With PET-OMAD-S (machine-learned potential), we obtain for WSiAs in P4/nmm, no. 129 a lowest optical phonon at the zone centre (negative if imaginary) of 106.0 cm⁻¹.
Calculations on B₂AsSb in R3m, no. 160 (-0.75% [0001] uniaxial strain) with DFT-PBEsol yield a lattice constant a of 3.543 Å, a lattice constant c of 17.24 Å, a density of 5.800 g/cm³, a mean distance to the nearest neighbour of 2.107 Å, a shortest distance from B to its first shell of neighbours of 2.043 Å and a longest distance from B to its first shell of neighbours of 2.257 Å.
With WC, we obtain for TaRuRhAl in P4mm, no. 99 a calculated band gap of 0.00 eV.
When unstrained GaP (zincblende, F-43m) is measured, the electron mass is 0.35 m_e (X minimum). Calculations on zinc blende GaP (-2.4% (001) biaxial strain) with DFT-PBEsol yield a mean electron mass of 0.31 electron masses.
With DFT-PBEsol, we obtain for GaAlAs2 in R-3m a density of 5.527 g/cm³, a mean distance to the nearest neighbour of 2.633 Å, a lattice constant a of 3.748 Å, a lattice constant c of 18.27 Å and a mean distance from the As site to its 6 nearest neighbours of 2.646 Å.
Calculations on TiGeSi in Fdd2, no. 43 with PW91 yield a density of states within about 0.2 eV of the Fermi level of 0.366 states/eV per atom.
When NiAl (CsCl structure, Pm-3m) is measured, the resistivity is 9.8 μΩ cm (298 K). When NiAl (cubic, Pm-3m) is measured, the resistivity is 22 μΩ cm. Calculations on NiAl in P-6m2 with DFT-PBEsol yield a resistivity from phonons at 300 K (in the basal plane) of 7.459 μΩ cm, a resistivity from phonons at 300 K (along c) of 2.771 μΩ cm, an electron-phonon coupling constant λ of 0.166 and an electrons' mean free path at 300 K of 21.87 nm.
Calculations on WRe in Pm-3m with AM05 (remark: doubtful) yield a mean Fermi velocity of 6.009 10⁵ m/s.